Computed values

- underdense amorphous InGaZnO4 of density 5.53 g/cm³, O atom (of a hydroxyl; neighbours Ga at 1.91 Å (which has 5 O), In at 2.18 Å (5 O); H at 0.973 Å; 0.97 Å from the defect) at interstitial H (charge -1; as a hydroxyl; nearest metals Ga at 2.4 Å, In at 2.8 Å, In at 2.8 Å, Ga at 2.9 Å and Zn at 2.9 Å): r2SCAN ΔSCF (remark: a learned potential made the glass; it may ionize in a larger cell; metals trap two of the electrons, and in HSE06 such forms are almost never as stable as charge +1; includes a lasting rearrangement of the glass; without the cell's charged background, about 0.2 eV higher per unit of positive charge) O 1s chemical shift in binding energy, referenced to the average of all O sites in the defect-free film 0.87 eV